crystal & theory & remark & result \\
\hline
Hg0.375Mg0.625Te/CdTe heterojunction grown on CdTe(001) & HSE06 + SOC & - & electron barrier from the first layer into the second 0.013 eV; hole barrier from the first layer into the second -0.165 eV; calculated first layer's gap 1.418 eV; calculated second layer's gap 1.266 eV \\
In0.3125Ga0.6875As0.8125Sb0.1875/In0.375Al0.25Ga0.375As on InP(001) & HSE06 + SOC & - & electron barrier from the first layer into the second 0.183 eV; hole barrier from the first layer into the second 0.302 eV; calculated first layer's gap 0.513 eV; calculated second layer's gap 0.997 eV \\
KNb0.5Sb0.5O3/KNbO3 on KNb0.5Sb0.5O3(001) & a dielectric-dependent hybrid + SOC & this method failed a lab check: barrier for electrons & electron barrier from the first layer into the second -1.174 eV \\
β-Al0.25Ga1.75O3/β-Al0.75In0.25GaO3 heterojunction grown on β-Al0.75In0.25GaO3(−201) & a dielectric-dependent hybrid + SOC & - & electron barrier from the first layer into the second 0.375 eV; calculated first layer's gap 5.228 eV; calculated second layer's gap 5.516 eV \\
Al0.125Ga0.875N/In0.0625Al0.8125Ga0.125N heterojunction grown on GaN(0001) & HSE06 + SOC & - & electron barrier from the first layer into the second 0.647 eV; calculated first layer's gap 3.466 eV; calculated second layer's gap 4.462 eV \\
In0.1875Ga0.8125As0.75P0.25/Al0.875Ga0.125As heterojunction grown on AlAs0.6875P0.3125(001) & HSE06 + SOC & - & electron barrier from the first layer into the second 0.091 eV; hole barrier from the first layer into the second 0.443 eV; calculated first layer's gap 1.353 eV; calculated second layer's gap 1.887 eV \\
In0.3125Ga0.6875As0.4375P0.5625/In0.3125Al0.6875As0.25P0.75 heterojunction grown on GaAs(110) & HSE06 + SOC & - & electron barrier from the first layer into the second 0.053 eV; hole barrier from the first layer into the second 0.466 eV; calculated first layer's gap 1.558 eV; calculated second layer's gap 2.077 eV \\
KTa0.25Nb0.75O3/LaAl0.25Sc0.75O3 heterojunction grown on SrTiO3(001) & a dielectric-dependent hybrid + SOC & this method failed a lab check: barrier for electrons & electron barrier from the first layer into the second 3.292 eV \\
GaAs/AlAs0.875Sb0.125 heterojunction grown on AlP0.625Sb0.375(001) & HSE06 + SOC & - & electron barrier from the first layer into the second 0.223 eV; hole barrier from the first layer into the second 0.401 eV; calculated first layer's gap 1.117 eV; calculated second layer's gap 1.741 eV \\
In0.4375Al0.5Ga0.0625Sb/In0.5625Al0.4375Sb heterojunction grown on In0.625Ga0.375Sb(001) & HSE06 + SOC & - & electron barrier from the first layer into the second -0.040 eV; hole barrier from the first layer into the second 0.006 eV; calculated first layer's gap 0.914 eV; calculated second layer's gap 0.880 eV \\
Al0.0625Ga0.9375N/Al0.75Ga0.25N heterojunction grown on GaN(0001) & HSE06 + SOC & - & electron barrier from the first layer into the second 0.833 eV; calculated first layer's gap 3.346 eV; calculated second layer's gap 4.544 eV \\
Ge/Si0.46875Ge0.40625Sn0.125 heterojunction grown on Ge(001) & HSE06 + SOC & - & electron barrier from the first layer into the second -0.122 eV; hole barrier from the first layer into the second 0.196 eV; calculated first layer's gap 0.716 eV; calculated second layer's gap 0.790 eV \\